DFT results

Measurements on LaZnPO (P4/nmm) find a band gap of 1.5 eV (approximate). When rhombohedral LaZnPO in R$\bar{3}$m is calculated with HSE06 hybrid DFT, the computed direct gap E$_g$,dir is 1.982 eV.
We ran r2SCAN meta-GGA on orthorhombic Sr$_2$OBr$_2$ in Ibam and found that its ρ$_{calc}$ is 4.238 g/cm^3, its mean NN distance is 2.672 angstrom, its cell parameter a is 7.161 angstrom, its lattice constant b is 12.12 angstrom, its c-axis length is 6.342 angstrom and its mean separation ⟨d⟩ between bromine and its 10 closest neighbors is 3.512 angstrom.